Task: estimate the ωB97X-D3(BJ) result for gaseous AlCl3(py)⁺ (doublet, cation of: trichloro(pyridine)aluminium).
Answer: length of the shortest bond between central Al and ligand Cl 2.050 Å, longest Al–Cl distance from the central atom to a ligand 2.180 Å, Al-N internuclear distance 1.907 Å, smallest angle subtended at aluminum by two bonded chlorine atoms 75 degrees, largest Cl–Al–Cl bond angle 123 degrees and minimum Cl-Al-N angle 109 degrees

Q: What does ωB97X-D3(BJ) give for gaseous AlCl3(C2H4)⁺ (doublet, in loosely held pieces, cation of: trichloro(ethylene)aluminium) (remark: DFT may falsely share the charge between the ion's pieces)?
A: The shortest Al–Cl distance is 2.028 Å and the shortest Al–C distance is 3.631 Å.

Q: What does ωB97X-D3(BJ) give for gaseous AlCl3(OH2) (name: aquatrichloroaluminium)?
A: The length of the shortest bond between central Al and ligand Cl is 2.089 Å, the longest Al–Cl distance from the central atom to a ligand is 2.109 Å, the Al-O internuclear distance is 1.951 Å, the smallest angle subtended at aluminum by two bonded chlorine atoms is 117 degrees, the largest Cl–Al–Cl bond angle is 118 degrees and the minimum Cl-Al-O angle is 97 degrees.

Task: estimate the ωB97X-D3(BJ) result for gaseous AlCl2(OMe) (name: dichloro(methoxo)aluminium).
Answer: length of the shortest bond between central Al and ligand Cl 2.069 Å, longest Al–Cl distance from the central atom to a ligand 2.079 Å, Al-O internuclear distance 1.667 Å, ∠Cl–Al–Cl 120 degrees and Cl–Al–O angle 120 degrees